Computed values

We ran rev-vdW-DF2 on an ordered monolayer of the thiol C6H6S (R-SH → RS* + H*, R = phenyl, H* on a surface anion) on β-Ga<sub>2</sub>O<sub>3</sub>, clean (010) surface (coverage 4.37 molecules nm⁻², 3 per surface cell) (remark: this kind of calculation missed its lab check; such tilts were far too large) and found that its mean polar angle of the tail axes w.r.t. the surface normal is 36 deg.

When an ordered monolayer of the amine C12H27N (R-NH2 → RNH2*, R = dodecyl) on bare rutile GeO<sub>2</sub>(110) (coverage 4.2 molecules nm⁻², 3 per surface cell) is calculated with rev-vdW-DF2 (remark: this kind of calculation missed its lab check; sensitive to the slab's thickness; such tilts were far too large; not every molecule is bonded to the surface), the mean polar angle of the tail axes w.r.t. the surface normal is 42 deg.

We ran rev-vdW-DF2 on an ordered monolayer of the phosphonic acid C6H7O3P (R-PO(OH)2 → RPO3H* + ½ H2, R = phenyl) on clean Ni(111) single-crystal surface (coverage 4.81 molecules nm⁻², 2 per surface cell) (remark: this kind of calculation missed its lab check; such tilts were far too large) and found that its mean polar angle of the tail axes w.r.t. the surface normal is 28 deg.

When an ordered monolayer of the carboxylic acid C11H5F17O2 (R-COOH → RCOO* + ½ H2, R = 1H,1H,2H,2H-perfluorodecyl) on clean NiAl(110) (coverage 2.47 molecules nm⁻², 2 per surface cell) is calculated with rev-vdW-DF2 (remark: this kind of calculation missed its lab check; such tilts were far too large), the mean polar angle of the tail axes w.r.t. the surface normal is 51.5 deg.

When an ordered monolayer of the thiol C6H5F9S (R-SH → RS* + H*, R = 1H,1H,2H,2H-perfluorohexyl, H* on a surface anion) on bare rutile TiO<sub>2</sub>(110) (coverage 2.09 molecules nm⁻², 2 per surface cell) is calculated with rev-vdW-DF2 (remark: this kind of calculation missed its lab check; sensitive to the slab's thickness; such tilts were far too large), the mean polar angle of the tail axes w.r.t. the surface normal is 62 deg.

We ran rev-vdW-DF2 on an ordered monolayer of the phosphonic acid C18H39O3P (R-PO(OH)2 → RPO3H* + H*, R = octadecyl, H* on a surface anion) on bare hexagonal La2O3(0001) (3.74 molecules per nm², 2 per cell) (remark: this kind of calculation missed its lab check; such tilts were far too large; protons moved, so the layer isn't quite the equation's product; includes a rearrangement of the surface) and found that its mean polar angle of the tail axes w.r.t. the surface normal is 50.5 deg.

We ran rev-vdW-DF2 on an ordered monolayer of the alkene C13H24 (Si-H* + R-CH=CH2 → Si-CH2CH2R*, R = undec-10-enyl) on Si(111), with one H on each top Si atom (5.21 molecules per nm², 2 per cell) (remark: this kind of calculation missed its lab check; such tilts were far too large) and found that its mean polar angle of the tail axes w.r.t. the surface normal is 3 deg.

When an ordered monolayer of the phosphonic acid C4H11O3P (R-PO(OH)2 → RPO3H* + H*, R = butyl, H* on a surface anion) on bare rutile SnO<sub>2</sub>(110) (coverage 3.11 molecules nm⁻², 2 per surface cell) is calculated with rev-vdW-DF2 (remark: this kind of calculation missed its lab check; sensitive to the slab's thickness; such tilts were far too large; a proton has passed between the heads, so the equation gives their average form), the mean polar angle of the tail axes w.r.t. the surface normal is 63 deg.

We ran rev-vdW-DF2 on an ordered monolayer of the phosphonic acid C18H39O3P (R-PO(OH)2 → RPO3H* + H*, R = octadecyl, H* on a surface anion) on clean RuO<sub>2</sub>(110) (coverage 3.4 molecules nm⁻², 2 per surface cell) (remark: this kind of calculation missed its lab check; r2SCAN+rVV10's magnetism here may be an artefact; such tilts were far too large; a proton has passed between the heads, so the equation gives their average form; without spin, though the layer may be magnetic) and found that its mean polar angle of the tail axes w.r.t. the surface normal is 53.5 deg.

When an ordered monolayer of the amine C18H39N (R-NH2 → RNH2*, R = octadecyl) on clean ZrN(100) (coverage 3.82 molecules nm⁻², 2 per surface cell) is calculated with rev-vdW-DF2 (remark: this kind of calculation missed its lab check; such tilts were far too large), the mean polar angle of the tail axes w.r.t. the surface normal is 49 deg.

We ran rev-vdW-DF2 on an ordered monolayer of the thiol C7H8S (R-SH → RS* + H*, R = benzyl, H* on a surface anion) on clean GaN(10-10) (coverage 2.43 molecules nm⁻², 2 per surface cell) (remark: this kind of calculation missed its lab check; such tilts were far too large) and found that its mean polar angle of the tail axes w.r.t. the surface normal is 60 deg.

We ran rev-vdW-DF2 on an ordered monolayer of the sulfonic acid C18H38O3S (R-SO3H → RSO3* + H*, R = octadecyl, H* on a surface anion) on bare tetragonal SrTiO3(001), SrO-ended (coverage 2.2 molecules nm⁻², 2 per surface cell) (remark: this kind of calculation missed its lab check; such tilts were far too large) and found that its mean polar angle of the tail axes w.r.t. the surface normal is 66.5 deg.